Simulation summary

Task: estimate the DFT (PBEsol) result for tetragonal MgLa2Cu3Al4 (P-4m2) ((100) biaxial strain, ε = -1.2%).
Answer: DOS near EF (about ±0.2 eV) 0.686 states/eV per atom, energy relative to the unstrained structure 1.707 meV per atom and half-trace of the in-plane stress tensor (compression negative) -1.377 GPa